DFT results

[SiO$_{2}$(C$_{6}$H$_{4}$NO$_{2}$)(OH)]²⁻(aq), tetrahedral, singlet, ligand bound by 1 ring N; ligand, in any protonation state: picolinate
functional: B3LYP-D4/C-PCM with 12 explicit outer waters
mean Si–N_ring bond distance: 1.924 Å
mean bond length ⟨Si–O$_{oxo}$⟩: 1.585 Å
d$_{avg}$(Si–OH): 1.650 Å
total number of HBs donated to the outer solvating waters: 1
number of hydrogen bonds donated to the solute by outer-shell water molecules: 10